[GGA-PBE] Ta2W3 (Fmmm), (010) face, 4.6 Å film: mean density of states in a window of roughly ±0.2 eV centred on E_F = 1.267 states/eV per atom
[GGA-PBE] TiTaC, slab cut parallel to the (11-20) plane, about 9 Å thick, with Nb for the outermost Ta: mean density of states in a window of roughly ±0.2 eV centred on E_F = 0.789 states/eV per atom
[r2SCAN meta-GGA] TaWGe2Si2 (Amm2): mean density of states in a window of roughly ±0.2 eV centred on E_F = 0.238 states/eV per atom
[WC] PdNiSi2 (P2_1), (100) face, 13.6 Å film: mean density of states in a window of roughly ±0.2 eV centred on E_F = 0.359 states/eV per atom
[DFT-LDA] ScPt3, (111) film, about 9 Å thick, with Zn for the outermost Sc: mean density of states in a window of roughly ±0.2 eV centred on E_F = 0.879 states/eV per atom
[GGA-PBEsol] Ti2PtNiSi2 (P2_1/m), (010) face, 7.4 Å film: mean density of states in a window of roughly ±0.2 eV centred on E_F = 0.853 states/eV per atom
[GGA-PBE] gold, slab cut parallel to the (001) plane, about 12 Å thick, with Nb for the outermost Au: mean density of states in a window of roughly ±0.2 eV centred on E_F = 1.464 states/eV per atom
[DFT-LDA] Cd2SSe (P4/mmm), (110) surface, 8.2 Å film: mean density of states in a window of roughly ±0.2 eV centred on E_F = 0.151 states/eV per atom
[GGA-PBE] NbWCr2N2 (P4/nmm), (100) surface, 4.5 Å film (remark: doubtful): mean density of states in a window of roughly ±0.2 eV centred on E_F = 1.082 states/eV per atom
[r2SCAN meta-GGA] TaNbAsP (Imm2), (010) face, 8.5 Å film: mean density of states in a window of roughly ±0.2 eV centred on E_F = 0.676 states/eV per atom
[DFT-LDA] Ru3Rh (Cmcm), (001) face, 4.3 Å film: mean density of states in a window of roughly ±0.2 eV centred on E_F = 1.476 states/eV per atom
[GGA-PBEsol] TiIrO4 (Cmmm), (100) face, 9.6 Å film: mean density of states in a window of roughly ±0.2 eV centred on E_F = 0.626 states/eV per atom